gas-phase ion-pair formation e⁻ + GaHMeCl → GaHCl⁺ + CH3⁻ + e⁻ by B2GP-PLYP-D3(BJ)//ωB97X-D3(BJ) (remark: not checked against measurements) -> thermochemical threshold at 0 K 10.70 eV
the gas-phase ion-pair formation e⁻ + CHCl → CH⁺ + Cl⁻ + e⁻ by PBE0-D3(BJ)//ωB97X-D3(BJ) (remark: not checked against measurements; a ground state's spin is unsure) -> thermochemical threshold at 0 K 11.59 eV
gas-phase dipolar dissociation e⁻ + SbCl → Sb⁺ + Cl⁻ + e⁻ by r²SCAN-D4//ωB97X-D3(BJ) (remark: not checked against measurements; an atom's spin-orbit lowering may be too small) -> thermochemical threshold at 0 K 8.52 eV
gas-phase dissociative electron attachment e⁻ + Si(NMe2) → Si + NMe2⁻ by CCSD(T)//ωB97X-D3(BJ) (remark: not checked against measurements) -> thermochemical threshold at 0 K 3.43 eV
dissociative electron attachment to gas-phase AlH(NH2)2 producing AlH(NH2)⁻ and NH2 by B2GP-PLYP-D3(BJ)//ωB97X-D3(BJ) (remark: not checked against measurements) -> thermochemical threshold at 0 K 3.72 eV
gas-phase dissociative electron attachment e⁻ + GaMe2(vinyl) → GaMe(vinyl) + CH3⁻ by PBE0-D3(BJ)//ωB97X-D3(BJ) (remark: not checked against measurements) -> thermochemical threshold at 0 K 3.24 eV
the gas-phase ion-pair formation e⁻ + Mn(MeCp)(CO) → Mn(MeCp)⁻ + CO⁺ + e⁻ by ωB97M-V//ωB97X-D3(BJ) (remark: not checked against measurements) -> thermochemical threshold at 0 K 14.13 eV
gas-phase dissociative electron attachment e⁻ + ZrCl2(OMe)2 → ZrCl(OMe)2⁻ + Cl by PBE0-D3(BJ)//ωB97X-D3(BJ) (remark: not checked against measurements) -> thermochemical threshold at 0 K 4.58 eV
the gas-phase dissociative ionization e⁻ + RuF2Cl2 → RuF2Cl + Cl⁺ + 2 e⁻ by B2GP-PLYP-D3(BJ)//ωB97X-D3(BJ) (remark: not checked against measurements; a ground state's spin is unsure) -> thermochemical threshold at 0 K 15.07 eV
CuF⁻ formation by electron attachment to gas-phase CuHF with loss of a neutral hydrogen atom by CCSD(T)//ωB97X-D3(BJ) (remark: not checked against measurements) -> thermochemical threshold at 0 K 0.59 eV
the gas-phase dissociative ionization e⁻ + Al(MeCp)Me2 → AlMe2⁺ + MeCp + 2 e⁻ by B2GP-PLYP-D3(BJ)//ωB97X-D3(BJ) (remark: not checked against measurements) -> thermochemical threshold at 0 K 9.44 eV
gas-phase ion-pair formation e⁻ + SiMe3I → SiMe3⁺ + I⁻ + e⁻ by B2GP-PLYP-D3(BJ)//ωB97X-D3(BJ) (remark: not checked against measurements) -> thermochemical threshold at 0 K 6.76 eV